Computed values

Calculations on the (010) surface of FeN<sub>6</sub>Ti<sub>5</sub> (C2/m) (film 8.9 angstroms in thickness) with DFT (PBEsol) (remark: not the ground state) yield a mean density of states in a window of roughly ±0.2 eV centred on E<sub>F</sub> of 0.491 states/eV per atom, a spin polarisation of the electronic states near the Fermi level of 4.55 % and a highest spin magnetic moment among all atomic sites of 2.474 Bohr magnetons.
Calculations on the (110) surface of LaOH (F-43m) (11.9 Å film) with HSE06 hybrid DFT yield a distance between the top and bottom atomic planes of the slab of 10.52 Å and a minimum interatomic distance of 2.294 Å.